{"compound": "two Sc atoms substituting for Al, paired, at the 180° domain wall on (10-10) in wurtzite AlN", "system": "IDB* (zigzag) domain wall, defect charge 0, positions (0.333, 0.667, 0) and (-0.667, -0.333, 0) in units of the non-polar parent lattice vectors, 185 Å² of wall per defect", "method": "r2SCAN on r2SCAN+rVV10 geometries", "remark": "not checked against measurements", "Eb to the domain wall (positive if attractive) [eV]": 0.068, "magnitude of the energy change of the defect from one domain to the other [eV]": 0.000}
{"compound": "amorphous phase of In-Ga-Zn-O with 2:1:3 cation stoichiometry", "system": "O atom (neighbours Ga at 1.86 Å (which has 4 O), Zn at 2.10 Å (4 O), Zn at 2.19 Å (4 O), In at 2.19 Å (5 O); 2.37 Å from the defect) at an O vacancy (charge 0; the missing O was bonded to 2 In, 1 Ga and 1 Zn; nearest metals In at 1.9 Å, In at 2.2 Å, Ga at 2.4 Å, Zn at 3.0 Å and Zn at 3.4 Å)", "method": "LAK ΔSCF on r2SCAN geometries", "remark": "not checked against measurements; a learned potential made the glass; includes a lasting rearrangement of the glass", "ΔEB(O 1s) with respect to the pristine-film O average [eV]": 0.25}
{"compound": "amorphous phase of In-Ga-Zn-O with 1:1:4 cation stoichiometry", "system": "Zn atom (bonded to 4 O and 1 H; to 4 O without the defect; 2.04 Å from the defect) at an O vacancy holding one H (charge -1; as H on metal; the missing O was bonded to 1 In and 3 Zn; nearest metals Ga at 1.5 Å, In at 1.8 Å, Zn at 2.5 Å, Zn at 2.6 Å and Zn at 3.3 Å)", "method": "LAK on r2SCAN geometries", "remark": "such values missed their lab check; a learned potential made the glass; metals trap two of the electrons, and in HSE06 such forms are almost never as stable as charge +1", "C_Q (e²qQ/h) of ⁶⁷Zn [MHz]": 19.7}
{"compound": "beta-gallium oxide", "space_group": "C2/m", "system": "Mn substituting for Ga, charge +1, spin 3/2, on the Ga site with 6 O at a mean 2.00 Å, about Cs symmetry, nucleus: Mn with 6 O at 1.87 to 1.97 Å, part of the defect and with the most spin", "method": "r2SCAN on HSE06 geometries", "net spin within the atom's Voronoi cell [electrons]": 2.850}
{"compound": "the second intermediate in the aqueous cleavage of the Ga-Sb bond of Ga(OH)2(H2O)-SbH2 (a cluster model of GaSb) by H3PO4", "system": "3 further explicit waters, etchant at 1 mol/L, a path on which the metal first binds the new group; at this point: with the bond whole and a new group other than water on the metal", "method": "B3LYP-D4/C-PCM", "internuclear distance of the scissile Ga–Sb bond to the leaving group [angstrom]": 2.659}
{"compound": "aqueous cleavage of the Si-O bond of SiF2-O in the ring SiF2O(SiH2O) (a cluster model of strained SiO2) by acid hydrolysis with H3O⁺", "system": "1 M etchant, 3 more waters treated explicitly, associative channel", "method": "PBE0-D3(BJ)/SMD//B3LYP-D4", "remark": "this method missed its lab check; probably too high, as the hydronium must stay beside the bond", "Gibbs free energy of the reactant complex relative to the separated reactants at 25 °C [kJ mol⁻¹]": 31.7, "free energy of the adduct intermediate relative to the isolated reactants at 25 °C [kJ mol⁻¹]": -3.3, "relative Gibbs energy of the post-reaction complex (25 °C, separated reactants as zero) [kJ mol⁻¹]": -80.0}
{"compound": "monoclinic ZrO2", "space_group": "P21/c", "system": "Ti on Zr's site, charge +1, spin 1/2, about C1 symmetry, nucleus: O with 3 Zr at 2.04 to 2.17 Å, 2.77 Å from the atom with the most spin", "method": "HSE06", "remark": "a lower, rearranged state exists", "a_iso(¹⁷O) [MHz]": -5.46, "¹⁷O anisotropic hfi parameter (A∥ − a)/2 [MHz]": -5.78, "¹⁷O quadrupole coupling constant [MHz]": 0.78, "asymmetry of the EFG tensor": 0.43, "net spin within the atom's Voronoi cell [electrons]": 0.032, "net s-electron spin within the atom's projector augmented-wave sphere [electrons]": 0.001}
{"compound": "amorphous Si3N4 with 4.3 NH2 and 4.3 NH per nm²", "system": "reaction Mo(CO)6 → MoC6O6(NH2)* (in which the surface's Si-N bond parts, with what it took from the surface in brackets) at a full inhibitor layer of butanoic acid (bound by nPrCOOH + NH2* → C4H7O2* + NH3; 4.3 per nm²), 1.16 nm² cell", "method": "optB88-vdW//r2SCAN+rVV10", "remark": "not checked against measurements; an unconfirmed saddle; its edge-sharing tetrahedra may be unusually reactive; one patch of a glass that a learned potential made; the slab has a lower form", "transition-state level, with the zero of energy at the separated reactants [eV]": 1.77, "energy barrier with respect to the adsorbed state [eV]": 2.43, "inhibitor-induced shift in transition-state energy (inhibited minus uninhibited surface, each at its best site) [eV]": 0.86}
{"compound": "bare Ru(0001)", "system": "(2,4-dimethylpentadienyl)(ethylcyclopentadienyl)ruthenium adsorbed on a full inhibitor layer of pyridine (bound by pyridine → pyridine*; 2.5 per nm²), 1.57 nm² cell", "method": "optB88-vdW//r2SCAN+rVV10", "remark": "not checked against measurements", "ΔE_ads for the molecularly adsorbed state (negative = stable) [eV]": -0.99}
{"compound": "freestanding (100) film of orthorhombic TiO2 (brookite, space group Pbca) with a thickness of 2 cation layers", "system": "orientation given in the axes of a 9.2 × 5.4 × 5.1 Å cell, both faces clean", "method": "r2SCAN+rVV10", "remark": "not checked against measurements; these methods wrongly put other TiO2 phases below rutile", "bulk energy of the corresponding polymorph with respect to rutile (P42/mnm) [meV per cation]": -15.8}
{"compound": "amorphous indium gallium oxide with an atomic In:Ga ratio of 2:1", "system": "In atom (bonded to 6 O at 2.08 to 2.25 Å), defect-free, melt-quenched sample 2", "method": "r2SCAN with semicore states", "remark": "such values missed their lab check, which had only other elements; a learned potential made the glass", "¹¹⁵In quadrupole coupling C_Q (eQV_zz/h) [MHz]": -171}
{"compound": "AlCpCl2 adsorbed on Al/Sc-terminated Al3Sc(111)", "method": "rev-vdW-DF2", "remark": "this method missed its lab check on binding energies; some starts fell apart, so it may be short-lived", "adsorption free energy in the harmonic approximation at 200 °C and 10 Pa [eV]": -0.66, "adsorption free energy in the harmonic approximation at 300 °C and 10 Pa [eV]": -0.40, "adsorption free energy in the harmonic approximation at 400 °C and 10 Pa [eV]": -0.14}